Simulation summary

According to DFT-r2SCAN, monoclinic Sr2ZnMoO6 [P2_1/c] has a shear modulus of 60.3 GPa, a Young's modulus of 159 GPa, a Poisson ratio of 0.32, a density of 5.78 g/cm³, a hydrostatic bulk modulus of 149 GPa and a universal anisotropy index of 0.43.
At the DFT-r2SCAN level, rhombohedral Mg2Ag4In3 [R-3m] shows a formation energy of -0.14 eV/atom.
According to DFT-r2SCAN, tetragonal Cs2AgF6 [I4/mmm] has a mean Bader basin volume (Cs) of 34.8 Å³, a mean Bader basin volume (Ag) of 10.7 Å³ and a mean Bader basin volume (F) of 16.3 Å³.
According to DFT-r2SCAN, tetragonal Sr2PdAu4Sn3 [P-4m2] has a nearest neighbours (Au–Sn) of 2.66 Å, a nearest neighbours (Pd–Au) of 2.76 Å and a nearest neighbours (Sr–Au) of 3.47 Å.
According to DFT-r2SCAN, orthorhombic La2Ni4In5 [Fmmm] has a field gradient Vzz (La) of -9.80 ×10²¹ V/m², a field gradient's asymmetry (La) of 0.31, a quadrupole coupling size (La) of 48.8 MHz, a highest NQR line (La) of 10.4 MHz, a field gradient Vzz (Ni) of -3.28 ×10²¹ V/m² and a field gradient's asymmetry (Ni) of 0.49.
According to DFT-r2SCAN, orthorhombic IrPdB [Fdd2] has a unscreened plasma energy of free electrons of 3.34 eV, a least unscreened plasma energy over polarisations of 2.73 eV, a plasmonic quality −ε1/ε2 at 633 nm of 0.03, a sunlight absorbed by an opaque piece of 42 %, a daylight through a 10 nm film of 26 % and a width of hyperbolic range of 0.00 eV.
At the DFT-r2SCAN level, trigonal K3PrSb2O6 [P-3m1] shows a formation energy of -2.11 eV/atom.
At the r²SCAN+U+rVV10 level, monoclinic Ag3Fe2Br8 [C2/m] shows a volume of 27.1 Å³/atom.
According to r²SCAN+rVV10, monoclinic Na2Zn3(SeO3)4·2H2O [C2/c] has an electrons per atom (filled shells, Zn 3d) of 9.9, a band centre from the valence band top (filled shells, Zn 3d) of -4.26 eV, an electrons per atom (filled shells, H 1s) of 0.4, a band centre from the valence band top (filled shells, H 1s) of -6.64 eV, an electrons per atom (filled shells, Se 4p) of 2.1 and a band centre from the valence band top (filled shells, Se 4p) of -4.79 eV.
At the DFT-r2SCAN level, cubic Sr3Co4Si4 [I-43m] shows a states at the Fermi level of 0.55 per eV per atom.
According to DFT-HSE06, rhombohedral Bi2NiAlO6 [R3] has a calculated band gap of 0.94 eV.
At the DFT-r2SCAN level, tetragonal Y2VO4(AsO4) [I-4m2] shows a mean electron effective mass of 2.50 m_e.